First-principles data

Formula & Symmetry & System & Functional & Result \\
\hline
Ba$_3$Sc$_4$O$_9$ (barium scandium oxide) & R$\bar{3}$ & (0001) surface plane, top layer Sc, then 3 O & DFT-r2SCAN & outer atoms move out from slab middle (Sc) -0.40 Å \\
vacancy-ordered double perovskite rubidium hexabromopalladate & - & (111) surface plane, top layer RbBr$_3$, then Pd, from the bulk band edges & r2SCAN+rVV10 & ionization potential 6.3 eV \\